First-principles data

According to HSE06-D3(BJ)//r2SCAN+rVV10, the etch step (*O)2(*S)SiF + HF(g) + HF(g) → (*O)(*S)SiF2 + *OH + HF(g) (HF breaking the Si-O back bond, with a second HF as the proton's relay; S in place of one of the site's O neighbours) on silanol-terminated alpha-cristobalite SiO2 (101) surface, 4.9 OH nm⁻², all single silanols (1.63 nm² surface cell) (remark: not checked against measurements) has a joint adsorption energy of both molecules prior to reaction, with negative values for bound states of -1.24 eV, an energy of reaction between the separated reactants and the separated products of 0.24 eV, a reaction energy from the separated reactants to the separated products, at the best site found of -0.22 eV and a final-state energy before desorption, relative to the separated reactants of -0.35 eV.
At the RPBE//r2SCAN+rVV10 level, the etch step (*Si)SiH2Cl + HF(g) + H2O(g) → *SiH + H2O(g) + SiH2ClF(g) (HF breaking the last Si-Si back bond, with H2O as the proton's relay) on slab of Si(111) whose top-layer atoms are each capped with one H (1.15 nm² surface cell) (remark: not checked against measurements) shows a simultaneous adsorption energy of both reactant molecules (below zero when bound) of -0.32 eV, a net energy change from isolated reactants to isolated products of -1.26 eV, an adsorbed product complex energy with respect to the isolated reactants of -1.08 eV and an E(both gaseous products desorbed) − E(both adsorbed) of -0.19 eV.